Computed values

According to r2SCAN molecular dynamics, one impact of a neutral 35 eV Ar atom on fluorinated monoclinic HfO<sub>2</sub>(-111) at a coverage of 18.3 F nm⁻² (incident along the normal, aimed at a point 0.1 Å from the highest atom, which is F, on a line that passes 0.08 Å from F 1.8 Å above the top and 0.69 Å from Hf at the top, slab at 0 K, depths below the host's highest atom, negative above it) (remark: one trajectory, not a mean) has a distance from the projectile to its nearest atom (at 82.7 fs) of 2.95 Å, a distance from the projectile to its nearest atom (at 124 fs) of 3.46 Å and a distance from the projectile to its nearest atom (at 166 fs) of 3.61 Å.
At the RPBE//r2SCAN+rVV10 level, the reaction Ga(C2H5)2* → GaH(C2H5)* + C2H4(g) (β-hydride elimination; the group's β H atom goes to the Ga atom that bore the alkyl) at the two atoms of one dimer (Ge-Ga(C2H5)2 and Ge-H) on otherwise hydrogen-terminated Ge(001) 2x1 surface (2.56 nm² cell) (remark: not checked against measurements) shows an activation barrier of 1.41 eV, a reverse barrier (from the adsorbed products) of 0.44 eV and an overall barrier (largest rise from any state to a later one, desorption included) of 1.41 eV.
According to r2SCAN+rVV10//rev-vdW-DF2, the reaction N2H4* → NH2NH* + H* on Ir(111) precovered with 3.1 acac per nm² (1.61 nm² cell, acac: acetylacetonate) (remark: not checked against measurements; the layer rearranges into a higher form than its reference, and a lower one may exist; the layer rearranges into a lower form than its reference; the layer has a lower arrangement that the search missed; the search may have missed a lower arrangement of the layer) has a reaction energy (each species adsorbed separately) of 0.40 eV.
According to transition-state theory with Eckart tunneling on r2SCAN-D4//ωB97X-D3(BJ), the gas-phase protolysis NiCp(NO) + N2H4 → Ni(NH2NH)(NO) + CpH (remark: the same calculation in ωB97M-V missed its lab check on rates; spin-contaminated) has a log10 of the rate constant in cm³ molecule⁻¹ s⁻¹ (100 °C, high-pressure limit) of -29.8, a log10 of the rate constant in cm³ molecule⁻¹ s⁻¹ (200 °C, high-pressure limit) of -26.2, a log10 of the rate constant in cm³ molecule⁻¹ s⁻¹ (300 °C, high-pressure limit) of -23.8 and a log10 of the rate constant in cm³ molecule⁻¹ s⁻¹ (400 °C, high-pressure limit) of -22.2.
At the DFT-r2SCAN level, an O atom (bonded to 1 In and 2 Ga; 3.41 Å from the defect) at interstitial H (charge -1; as H on metal; nearest metals Zn at 1.6 Å, Zn at 1.8 Å, Zn at 3.0 Å, Zn at 3.6 Å and Ga at 3.7 Å) in amorphous multicomponent oxide with In, Ga and Zn cations in a mole ratio of 3:1:2 (remark: not checked against measurements; a learned potential made the glass; usually not the lowest form at this charge; includes a lasting rearrangement of the glass; without the cell's charged background, about 0.2 eV higher per unit of positive charge; with the core hole its sign may differ) shows an initial-state O 1s binding-energy shift (relative to its element's mean in the defect-free film) of 0.12 eV and an initial-state O 1s binding-energy shift (relative to the same atom without the defect) of 0.00 eV.
According to DFT-r2SCAN, a Ga atom (bonded to 4 O; 3.13 Å from the defect) at interstitial H (charge -1; as H on metal; nearest metals In at 1.9 Å, In at 2.1 Å, Zn at 2.7 Å, Zn at 2.9 Å and In at 3.1 Å) in amorphous multicomponent oxide with In, Ga and Zn cations in a mole ratio of 5:1:6 (remark: such values missed their lab check; a learned potential made the glass; usually not the lowest form at this charge; the sign means little, as η is near 1) has a quadrupole coupling C_Q of ⁷¹Ga of 10.9 MHz and a field-gradient asymmetry η of 0.94.
At the harmonic transition-state theory on r2SCAN+rVV10//rev-vdW-DF2 level, the reaction TiCpCl2* → TiCl2* + (Cp)* on Si-terminated TiSi(210) (axes b < c < a) (remark: the same calculation in rev-vdW-DF2 missed its lab check on barriers; DFT didn't follow the whole path) shows a log10 of the forward rate constant in s⁻¹ (200 °C) of 0.5, a log10 of the forward rate constant in s⁻¹ (300 °C) of 2.8, a log10 of the forward rate constant in s⁻¹ (400 °C) of 4.4 and a log10 of the backward rate constant in s⁻¹ (300 °C, per site at unit coverages) of 8.9.
At the transition-state theory on r2SCAN+rVV10 level, an isolated Bi atom adsorbed on the basal plane of single-layer 1T-ZrS<sub>2</sub> (remark: this method missed its lab check on barriers; may depend on the cell and k-mesh; the prefactor is assumed, and may be tenfold off) shows a rate per path of hopping in the easiest direction (25 °C) of 1.3e+10 s⁻¹, a rate per path of hopping in the easiest direction (100 °C) of 5.5e+10 s⁻¹ and a rate per path of hopping in the easiest direction (250 °C) of 3.2e+11 s⁻¹.
According to rev-vdW-DF2, TiF<sub>4</sub> on the Al-terminated (110) surface of γ-TiAl bearing 8.8 H atoms per nm² (1.37 nm² cell) has a net Bader charge on the adsorbate of -2.06 e, a work function change on adsorption of 0.78 eV and a highest harmonic wavenumber of the adsorbate of 485 cm-1.
According to RPBE, Zr impurity at the Sigma 3 (112) symmetric tilt boundary about [1-10] in bcc W (one solute atom per 0.74 nm²) (remark: only its sign in r2SCAN was checked against measurements) has a Rice-Wang change in the work of separation per solute atom (negative if embrittling) (solute at its most stable site on either fracture surface) of -1.29 eV.
At the DFT-r2SCAN level, Ca<sub>Mo</sub> in molybdenum mononitride in Pnma shows a Bader charge of Ca of 1.31 e, a magnetic moment of Ca of 0 μB, a relaxation volume of 4.9 Å³, a shortest Ca-N distance of 2.24 Å and a shortest Ca-Mo distance of 2.80 Å.
At the RPBE//rev-vdW-DF2 level, adsorbed SiH<sub>3</sub>SiH<sub>2</sub> on the Si-terminated (111) surface of C54-phase TiSi<sub>2</sub> at a C<sub>6</sub>H<sub>6</sub> precoverage of 1.7 nm⁻² (1.82 nm² cell) (remark: the same calculation in rev-vdW-DF2 missed its lab check on clean surfaces) shows a formation energy (against SiH4(g) and H2(g)) of 0.30 eV.
According to B3LYP-D4/C-PCM, the aqueous hydrolysis intermediate for Ge-O bond scission in the SiGe model cluster GeH(SiH<sub>3</sub>)<sub>2</sub>-OH by H2O (3 further explicit waters, in pure water, associative path; at this point: adduct) has a Ge-O distance (bond to the leaving group) of 2.186 Å.
According to DFT-HSE06, the In<sub>Ga</sub>–Mn<sub>Ga</sub> center in alpha-gallium(III) nitride (charge +1, spin 3/2, about C1 symmetry, nucleus: Ga with 4 N at 1.93 to 2.01 Å, 3.18 Å from the atom with the most spin) (remark: the isotropic part lacks core polarization) has a principal ⁶⁹Ga hyperfine value (smallest in size) of 17.6 MHz, a principal ⁶⁹Ga hyperfine value (middle in size) of 17.8 MHz and a principal ⁶⁹Ga hyperfine value (largest in size) of 20.9 MHz.
At the PBEsol on HSE06 geometries level, Ga on Si's site next to Ga on Si's site in 4H-SiC in P63mc (4H polytype, charge -1, spin 1/2, on the hexagonal site of Si and the hexagonal site of Si, about Cs symmetry, nucleus: Si with 4 C at 1.82 to 1.90 Å, 1.82 Å from the atom with the most spin) (remark: the isotropic part lacks core polarization) shows an isotropic ²⁹Si hyperfine coupling a of 12.1 MHz and an axial ²⁹Si hyperfine coupling b (A∥ = a + 2b) of 0.00 MHz.
According to DFT-r2SCAN, (Ba, W) co-doped monoclinic HfO<sub>2</sub> (P21/c) with 6.25% Ba and 6.25% W on the cation sites (stress-free, one quasi-random Hf28Ba2W2O64 cell) has a mean static permittivity (at fixed strain) of 22.8, a lowest principal static permittivity (at fixed strain) of 18.0, a middle principal static permittivity (at fixed strain) of 22.6 and a highest principal static permittivity (at fixed strain) of 27.8.